Computed values

We ran r²SCAN on cubic Mg₁₇Ga₁₂ [I4̄3m] and found that its magnetization M is 0.0 μ_B/atom.
When tetragonal Ag₂BeSiS₄ [I4̄] is calculated with r²SCAN, the magnetization M is 0.0 μ_B/atom.
When Na3Sc3Zr2O6N2 [R-3m] is calculated with r2SCAN+rVV10, the magnetization M is 0.0 μ_B/atom.
When cinnabar (mercury sulfide) [P3₁21] is calculated with r2SCAN+rVV10, the magnetization M is 0.0 μ_B/atom.
When monoclinic BiScCl₆ [C2] is calculated with r²SCAN, the magnetization M is 0.0 μ_B/atom.
When trigonal CaScHf₄Pt₄Cu₂Sn₅Sb [P3m1] is calculated with r²SCAN, the magnetization M is 0.0 μ_B/atom.
We ran r2SCAN+U+rVV10 on monoclinic Na₂WOF₆ [Cm] and found that its magnetization M is 0.0 μ_B/atom.
We ran r²SCAN on tetragonal Ga₃AlN₄ [I4̄2m] and found that its magnetization M is 0.0 μ_B/atom.
When tetragonal Fe₂Cu [I4/mmm] is calculated with r²SCAN, the magnetization M is 1.9 μ_B/atom.
When LaMgZnNbN4 [P31] is calculated with r²SCAN, the magnetization M is 0.0 μ_B/atom.
We ran r²SCAN on trigonal Sc₂H₂S [P3̄m1] and found that its magnetization M is 0.0 μ_B/atom.
When vacancy-ordered double perovskite cesium tellurium chloride is calculated with rev-vdW-DF2, the magnetization M is 0.0 μ_B/atom.
When orthorhombic CsInO₂ [Pbca] is calculated with r2SCAN+rVV10, the magnetization M is 0.0 μ_B/atom.
We ran HSE06+D3 on trigonal ZnAl₂Se₃ [P3m1] and found that its magnetization M is 0.0 μ_B/atom.
We ran r²SCAN on trigonal Zr₅Al₂B₈ [P3̄m1] (remark: the magnetic order is undecided) and found that its magnetization M is 0.0 μ_B/atom.
We ran r²SCAN on Lu2W3O12 [Pm] and found that its magnetization M is 0.0 μ_B/atom.
When orthorhombic Ni₃BeB₂ [Fmm2] is calculated with r²SCAN, the magnetization M is 0.0 μ_B/atom.
When Y2RuB6 [Pbam] is calculated with r²SCAN, the magnetization M is 0.0 μ_B/atom.
We ran r2SCAN+U on Ra2U2O7 [Cmcm] and found that its magnetization M is 0.0 μ_B/atom.
When rhombohedral Ni₁₂O₁₃ [R3̄] is calculated with HSE06 (remark: the magnetic order is undecided), the magnetization M is 0.0 μ_B/atom.
When trigonal discandium carbide [P3̄m1] is calculated with r²SCAN, the magnetization M is 0.0 μ_B/atom.
When hexagonal Ba₂PbTiO₆ [P6₃/mmc] is calculated with r²SCAN, the magnetization M is 0.0 μ_B/atom.
We ran HSE06 on RuB4 [P42/nmc] and found that its magnetization M is 0.0 μ_B/atom.
We ran r2SCAN+rVV10 on rhombohedral chlorotrifluoromethane [R3m] and found that its magnetization M is 0.0 μ_B/atom.
When cubic HgCdTe₂ [P2₁3] is calculated with r²SCAN, the magnetization M is 0.0 μ_B/atom.
When cubic HfIrSn [F4̄3m] is calculated with r²SCAN, the magnetization M is 0.0 μ_B/atom.
When Hf3BeB4C [P-6m2] is calculated with r²SCAN, the magnetization M is 0.0 μ_B/atom.
When tetragonal Sc₂CuSb [I4/mmm] is calculated with r²SCAN (remark: the magnetic order is undecided), the magnetization M is 0.0 μ_B/atom.
When orthorhombic La₂Ac₄O₆Te₃ [Fmmm] is calculated with r2SCAN+rVV10, the magnetization M is 0.0 μ_B/atom.
We ran HSE06 on NaBi4Mg2O4F9 [C2/c] and found that its magnetization M is 0.0 μ_B/atom.
We ran r²SCAN on rhombohedral BiInS₂ [R3̄m] and found that its magnetization M is 0.0 μ_B/atom.
When tetragonal vanadyl molybdate [P4/n] is calculated with r²SCAN, the magnetization M is 0.0 μ_B/atom.